First-principles data

Crystal; Space group; Functional; Remark; Highest optical phonon frequency at Γ [cm-1]
TaNb₂CN₂; C2; PET-MAD-S 1.6 (machine-learned potential); without LO-TO splitting; 619